## amorphous Ga-Zn oxide (Ga:Zn = 1:5), Zn atom (with a share of the trapped electrons; neighbours O at 1.92, 1.94 and 2.01 Å; nearest metal Zn at 2.47 Å; 4.43 Å from the defect) at interstitial H (charge -1; as a hydroxyl; nearest metals Ga at 2.2 Å, Ga at 2.5 Å, Zn at 2.6 Å, Zn at 2.6 Å and Zn at 2.9 Å)
LAK on r²SCAN geometries results
remark: such values missed their lab check; a learned potential made the glass; it may ionize in a larger cell; metals trap two of the electrons, and in HSE06 such forms are almost never as stable as charge +1
C_Q (e²qQ/h) of ⁶⁷Zn: -22.6 MHz
electric field gradient asymmetry parameter: 0.80